[DFT-PBEsol] CaCu2Sn2 (space group #12), under uniaxial strain of -1.5% in the [001] direction: D(E) averaged from about 0.2 eV below to about 0.2 eV above E_F = 0.375 states/eV per atom, E_strained − E_unstrained = 1.484 meV/atom, stress along the uniaxial loading direction (positive for tension) = -1.438 GPa
[DFT-PBEsol] CuGa2Te4 (space group #111): D(E) averaged from about 0.2 eV below to about 0.2 eV above E_F = 0.486 states/eV per atom, Voigt–Reuss–Hill shear modulus = 16.08 GPa, E_Hill = 42.39 GPa, elastic stiffness c11 = 53.80 GPa, elastic stiffness c12 = 34.45 GPa, elastic stiffness c13 = 30.05 GPa